Computed values

* tetragonal Ba₂SeF₂ (No. 139): r2SCAN+rVV10 mean phonon frequency ⟨ω⟩ for Ba atoms 100 cm^-1, mean phonon frequency ⟨ω⟩ for Se atoms 103 cm^-1, mean phonon frequency ⟨ω⟩ for F atoms 239 cm^-1
* elpasolite Cs2NaYF6 (Fm-3m), electrons: HSE06+SOC highest power factor normalised by the relaxation time at 300 K 2.8 ×10¹⁰ W/(m K² s), highest power factor normalised by the relaxation time at 600 K 7.7 ×10¹⁰ W/(m K² s), highest power factor normalised by the relaxation time at 900 K 15 ×10¹⁰ W/(m K² s)
* trigonal CsAu₃Se₂ (No. 164), p-type transport: HSE06+SOC highest power factor normalised by the relaxation time at 300 K 6.5 ×10¹⁰ W/(m K² s), highest power factor normalised by the relaxation time at 600 K 18 ×10¹⁰ W/(m K² s), highest power factor normalised by the relaxation time at 900 K 32 ×10¹⁰ W/(m K² s)
* trirutile lithium hexafluorotitanate: r²SCAN constant-volume specific heat capacity at 298 K 1.03 J/g·K
* rhombohedral Y₂AgF₇ (No. 166), electron carriers: r2SCAN+SOC Seebeck coefficient at 300 K and a carrier concentration of 1e+18 cm⁻³ -484 μV K⁻¹, Seebeck coefficient at 300 K and a carrier concentration of 1e+19 cm⁻³ -290 μV K⁻¹, Seebeck coefficient at 300 K and a carrier concentration of 1e+20 cm⁻³ -120 μV K⁻¹, Seebeck coefficient at 300 K and a carrier concentration of 1e+21 cm⁻³ -19 μV K⁻¹
* SmAsO4 (I41/amd): r²SCAN highest longitudinal-optic (LO) polar mode frequency 926 cm^-1
* orthorhombic AgScZrS₄ (No. 74): r²SCAN V/N 22 A^3/atom
* double perovskite Ba₂SmSbO₆: r²SCAN Sb–O nearest-neighbor distance 1.99 angstrom, Sm–O nearest-neighbor distance 2.28 angstrom, Ba–O nearest-neighbor distance 3.02 angstrom
* rhombohedral NaBa₃TaO₆ (No. 167), p-type transport: r2SCAN+SOC (remark: The holes are so heavy that they may hop rather than move in bands, which the calculation assumes) Seebeck coefficient at 900 K and a carrier concentration of 1e+18 cm⁻³ 862 μV K⁻¹, Seebeck coefficient at 900 K and a carrier concentration of 1e+19 cm⁻³ 663 μV K⁻¹, Seebeck coefficient at 900 K and a carrier concentration of 1e+20 cm⁻³ 465 μV K⁻¹, Seebeck coefficient at 900 K and a carrier concentration of 1e+21 cm⁻³ 267 μV K⁻¹
* monoclinic CaMg(TeO₃)₂ (No. 15), T = 300 K: r²SCAN lattice thermal conductivity along the a axis within a single 100 nm grain 1.4 W/mK, lattice thermal conductivity κ_L of an individual 100 nm crystallite along the b axis 0.88 W/mK, lattice thermal conductivity along the c axis within a single 100 nm grain 1.3 W/mK
* tetragonal BiAl₂Te₄ (No. 126): r2SCAN+rVV10 mean on-site force constant Φ_ii of Bi 74 N/m, mean on-site force constant Φ_ii of Al 131 N/m, mean on-site force constant Φ_ii of Te 101 N/m
* trigonal indium(I) sulfide (No. 157): r2SCAN+SOC (remark: The undoped crystal's own electrons and holes change the coefficient by 10 μV/K or more up to 10²⁰ per cm³ at 300 K, up to 10²⁰ at 600 K and up to 10²¹ at 900 K, and the second set's often at heavier doping and lower temperature too. Those values hang on the overlap, and on giving electrons and holes the same relaxation time. r2SCAN can close a real gap. HSE06 gives these bands no gap) 300 K thermoelectric power (TEP) without doping 53 μV K⁻¹, 600 K thermoelectric power (TEP) without doping 54 μV K⁻¹, 900 K thermoelectric power (TEP) without doping 44 μV K⁻¹